{"compound": "monoclinic yttrium tantalate (001) with a tetragonal NbGa₃(112) overlayer", "method": "r²SCAN+rVV10 with HSE06 band edges", "remark": "this method failed a lab check: a barrier's change between two metals on one substrate", "electron barrier [eV]": 1.51, "hole barrier [eV]": 4.13}
{"compound": "MoSi₂N₄ monolayer/aluminum(100) interface", "method": "r²SCAN+rVV10", "unrelaxed work of separation [J/m²]": 0.282, "spacing [Å]": 3.63, "work function of the contact [eV]": 4.47, "change of vacuum level on adding the sheet [eV]": -0.290}
{"compound": "P-3m1 CaCd2P2(10-11) on I-42d CuInS2(101)", "method": "r²SCAN+rVV10 with HSE06 band edges", "valence offset (film less substrate) [eV]": 0.680, "conduction offset (film less substrate) [eV]": 1.11}
{"compound": "monoclinic Hf₂Te(001)/monoclinic SrGa₄O₇(110) stack", "method": "r²SCAN+rVV10", "remark": "this method failed a lab check: work of separation", "work of separation [J/m²]": 1.69}
{"compound": "cubic holmium monotelluride (100)/cubic copper(111) stack", "method": "r²SCAN+rVV10", "work of separation [J/m²]": 1.68, "shortest distance across [Å]": 2.70, "contact potential [eV]": -1.60}
{"compound": "Si₀.₅₉₃₇₅Ge₀.₄₀₆₂₅/Si₀.₄₆₈₇₅Ge₀.₅₃₁₂₅ heterojunction, pseudomorphic on Si(001)", "method": "HSE06 + spin-orbit coupling", "electron barrier from the first layer into the second [eV]": 0.0523, "hole barrier from the first layer into the second [eV]": -0.125, "calculated first layer's gap [eV]": 0.831, "calculated second layer's gap [eV]": 0.758}
{"compound": "Mn4FeCo3", "space_group": "Immm", "system": "(114) surface", "method": "DFT (r2SCAN)", "surface energy [J/m²]": 2.30}
{"compound": "cubic lead sulfide (100)/orthorhombic silver sulfate (001) stack", "method": "r²SCAN+rVV10", "work of separation [J/m²]": 0.632, "shortest distance across [Å]": 2.52, "interface dipole [eV]": -1.04}
{"compound": "I4/mmm NbPd3(001) on P-3m1 Pr2O2S(01-11)", "method": "r²SCAN+rVV10", "remark": "this method failed a lab check: work of separation", "work of separation [J/m²]": 2.26}
{"compound": "monoclinic Pt₅Se₄(001)/rhombohedral aluminum fluoride (101̄4) stack", "method": "r²SCAN+rVV10", "remark": "this method failed a lab check: work of separation", "work of separation [J/m²]": 0.543}
{"compound": "cubic PrMg₂(111)/hexagonal CaTa₄O₁₁(112̄0) stack", "method": "r²SCAN+rVV10", "shortest distance across [Å]": 2.04, "interface dipole [eV]": -1.31}
{"compound": "Fm-3m Al(110) on I41/amd YVO4(100)", "method": "r²SCAN+rVV10 with HSE06 band edges", "remark": "this method failed a lab check: a barrier's change between two metals on one substrate", "electron barrier [eV]": 0.325, "hole barrier [eV]": 4.13}
{"compound": "tetragonal MgAs₄(100)/monoclinic Y₂MoO₆(010) stack", "method": "r²SCAN+rVV10", "work of separation [J/m²]": 0.716, "shortest distance across [Å]": 1.93, "interface dipole [eV]": -0.153}
{"compound": "cubic sodium(110)/cubic hafnium dodecaboride (110) stack", "method": "r²SCAN+rVV10", "work of separation [J/m²]": 1.83, "shortest distance across [Å]": 2.60, "contact potential [eV]": -1.56}
{"compound": "tetragonal indium(101)/hexagonal rhenium(101̄0) stack, coincidence cell 4", "method": "r²SCAN+rVV10", "work of separation [J/m²]": 2.83, "shortest distance across [Å]": 2.77, "contact potential [eV]": -0.817}
{"compound": "cubic potassium tantalate (110)/cubic germanium(110) stack", "method": "r²SCAN+rVV10", "work of separation [J/m²]": 1.03, "shortest distance across [Å]": 1.93, "interface dipole [eV]": -0.936}
{"compound": "F-43m ZnTe(110) on Fd-3m La2Zr2O7(110)", "method": "r²SCAN+rVV10 with HSE06 band edges", "valence offset (film less substrate) [eV]": 2.58, "conduction offset (film less substrate) [eV]": -0.932}
{"compound": "cubic platinum(100)/tetragonal Sr₂ZnN₂(001) stack", "method": "r²SCAN+rVV10", "remark": "this method failed a lab check: work of separation", "work of separation [J/m²]": 1.85}
{"compound": "ZrNBr bilayer (space group No. 59)", "method": "r²SCAN+rVV10", "remark": "this method failed a lab check: normal stiffness", "normal stiffness [GPa/nm]": 36.5}
{"compound": "P42/mnm MgF2(100) on Pnma GeSe(100)", "method": "r²SCAN+rVV10", "work of separation [J/m²]": 0.213, "shortest distance across [Å]": 2.94, "interface dipole [eV]": 0.0352}
{"compound": "rhombohedral calcium cyanamide (112̄0) with a hexagonal vanadium phosphide (101̄0) overlayer", "method": "r²SCAN+rVV10 with HSE06 band edges", "remark": "this method failed a lab check: a barrier's change between two metals on one substrate", "electron barrier [eV]": 2.88, "hole barrier [eV]": 1.97}
{"compound": "hexagonal vanadium aluminum carbide (0001)/orthorhombic V₆Si₅(010) stack", "method": "r²SCAN+rVV10", "work of separation [J/m²]": 5.25, "shortest distance across [Å]": 2.39, "contact potential [eV]": 0.0732}
{"compound": "hexagonal magnesium(101̄0)/cubic lanthanum(100) stack", "method": "r²SCAN+rVV10", "work of separation [J/m²]": 1.44, "shortest distance across [Å]": 3.27, "contact potential [eV]": 0.782}
{"compound": "RuSn/amorphous silica stack", "method": "DFT (r2SCAN)", "remark": "a learned potential made the glass", "effective work function [eV]": 4.37, "work function of the parted electrode [eV]": 4.43, "unrelaxed work of separation [J/m²]": 0.043}
{"compound": "cubic zinc ferrite (100)/tetragonal silver aluminum sulfide (101) stack", "method": "r²SCAN+rVV10", "work of separation [J/m²]": 1.93, "shortest distance across [Å]": 1.74, "interface dipole [eV]": 0.449}
{"compound": "vertical MoSeTe/tungsten sulfoselenide heterostructure of monolayers", "method": "r²SCAN+rVV10 with HSE06 band edges", "remark": "this method failed a lab check: barrier for holes", "hole barrier from the lower sheet into the upper [eV]": -0.844}
{"compound": "film of orthorhombic Cs₂Se₃(010) on rhombohedral sodium yttrium sulfide (101̄4)", "method": "r²SCAN+rVV10 with HSE06 band edges", "valence offset (film less substrate) [eV]": 0.332, "conduction offset (film less substrate) [eV]": -1.21}
{"compound": "Zr₅VC₃", "space_group": "C2/m, monoclinic", "method": "DFT (r2SCAN)", "volume [Å³ per atom]": 16.2}
{"compound": "P-3m1 SrMg2Sb2(0001) on Pn-3m SiC2N4(111)", "method": "r²SCAN+rVV10 with HSE06 band edges", "valence offset (film less substrate) [eV]": 3.12, "conduction offset (film less substrate) [eV]": -1.15}
{"compound": "Cmcm ZrSi2(021) on C2/c Y2SiO5(11-1), fit 2", "method": "r²SCAN+rVV10", "shortest distance across [Å]": 1.75, "interface dipole [eV]": 1.97}
{"compound": "orthorhombic BaPd(010)/tetragonal Ga₂AsP(100) [zincblende (110)] stack, coincidence cell 2", "method": "r²SCAN+rVV10", "remark": "this method failed a lab check: work of separation", "work of separation [J/m²]": 0.998}
{"compound": "monoclinic lanthanum oxyorthosilicate (100)/cubic sodium hydride (100) stack", "method": "r²SCAN+rVV10", "work of separation [J/m²]": 0.603, "shortest distance across [Å]": 2.25, "interface dipole [eV]": -0.666}